Task: estimate the HSE06 hybrid DFT result for RuPt₄Ni₃ (space group #139).
Answer: N(E) within ~0.2 eV of E_F 0.236 states/eV per atom, spin polarization near the Fermi level -20.09 % and largest on-site spin moment 2.539 μ_B

Task: estimate the OFR2 result for NaUO₄ (space group #166) (+2.4% biaxial strain in the (0001) plane).
Answer: N(E) within ~0.2 eV of E_F 0.447 states/eV per atom, total energy per atom referenced to zero strain 13.49 meV per atom and average in-plane normal stress (+ tensile, − compressive) 6.601 GPa